LDA gives the neutral carbon vacancy (next to 3 Si and 1 W) in WSi₂C₃ (P3m1, No. 156) (24-atom cell) a density of states within about 0.4 eV of the Fermi level of 0.375 states/eV per atom.
LDA gives Ag₉AuPt₁₇ (I4mm, No. 107) a density of states within about 0.4 eV of the Fermi level of 1.011 states/eV per atom.
PBEsol gives Al₂Ni₂PtRu (P4mm, No. 99) a density of states within about 0.4 eV of the Fermi level of 0.848 states/eV per atom.
r2SCAN gives Rh₃Zr₂Si (R3̄m, No. 166) a density of states within about 0.4 eV of the Fermi level of 0.631 states/eV per atom.
HSEsol gives Y2Au4ZnGa3 (C222) a density of states within about 0.4 eV of the Fermi level of 0.378 states/eV per atom.
PBEsol predicts that Al₂Pd₄YLa (P6̄m2, No. 187) has a density of states within about 0.4 eV of the Fermi level of 0.541 states/eV per atom.
HSE03 predicts that a substitutional lanthanum impurity at the titanium site (15-fold site) in Sn₃Ti₅ (P6₃/mcm, No. 193) (1 in 20) has a density of states within about 0.4 eV of the Fermi level of 0.631 states/eV per atom.
PBEsol gives Ag₇PtPd (P6̄, No. 174) a density of states within about 0.4 eV of the Fermi level of 0.352 states/eV per atom and an energy of mixing from Pd2Ag7 and Pt2Ag7 in the P-62m structure of -0.614 meV/atom.
r²SCAN+rVV10 predicts that a substitutional molybdenum impurity at the tungsten site in WV₆Ge (Pm3̄, No. 200) (1 in 4) has a density of states within about 0.4 eV of the Fermi level of 0.851 states/eV per atom.
r2SCAN gives a substitutional germanium impurity at the aluminum site in Al₂Ti₆N (P3̄m1, No. 164) (1 in 6) a density of states within about 0.4 eV of the Fermi level of 0.893 states/eV per atom.
rMS-RPBEl predicts that MgRh4Ge6 (I-42m) has a density of states within about 0.4 eV of the Fermi level of 0.225 states/eV per atom.
HLE17 predicts that a substitutional ruthenium impurity at the iridium site in CoIrSi (P4/nmm, No. 129) (1 in 8) (remark: doubtful: a missing or small moment may come from starting with too little spin, or none) has a density of states within about 0.4 eV of the Fermi level of 1.094 states/eV per atom.
mBEEF predicts that Ni₂Ti₄P₃ (Amm2, No. 38) has a density of states within about 0.4 eV of the Fermi level of 0.538 states/eV per atom.
r²SCAN+SOC gives the neutral zirconium vacancy (3-fold site) in 312 MAX phase Zr₃C₂Sn (36-atom cell) a density of states within about 0.4 eV of the Fermi level of 0.268 states/eV per atom.
r2SCAN predicts that MnGdSi (P4/nmm, No. 129) has a density of states within about 0.4 eV of the Fermi level of 0.760 states/eV per atom, a spin polarisation near the Fermi level of -26.10 % and a largest spin moment on one atom of 7.287 μB.
HSE06 predicts that a substitutional beryllium impurity at the cobalt site in L10 PtCo (1 in 16) (remark: doubtful: the cells may be in different spin or electronic states, so their differences needn't come from the stated change) has a density of states within about 0.4 eV of the Fermi level of 0.352 states/eV per atom, a spin polarisation near the Fermi level of -39.80 % and a net spin moment of the cell of 37.61 μB.